First-principles data

DFT (r2SCAN) gives the (130) surface of Zr3NiN (space group Cmcm) (no spin) a work function of 3.70 eV.
vdW-DF3-opt2 gives As₂P₉ (space group C2/c, monoclinic) a volumetric mass density of 2.89 g/cm³ and a formation energy ΔEcp relative to the most competing phases of 30 meV per atom.
r2SCANh predicts that AlO₃Y (space group Pbcm, orthorhombic) has a formation enthalpy of -3.65 eV/atom. Experiment gives AlO3Y (perovskite, Pnma) a formation enthalpy of -1813.4 kJ/mol (298 K).
DFT (r2SCAN) predicts that the (10-13) surface of ZrAgZn (space group P63/mmc) has a work function of 3.95 eV.
DFT (r2SCAN) gives Na3O(OH) (space group Pnma) a magnetization M of 0.00 μB/atom.
DFT (r2SCAN) gives LiO₆RhSi₂ (space group C2/c, monoclinic) a bulk elastic modulus of 133 GPa.
r2SCAN+rVV10 predicts that Cd(SH)Cl (space group P63mc) has a volume of 20.1 A^3/atom.
r2SCAN+rVV10 predicts that CsIn₁₄Ni₁₂Rb (space group P3̄m1, trigonal) has a shear modulus of 33 GPa and a Young modulus of 81 GPa.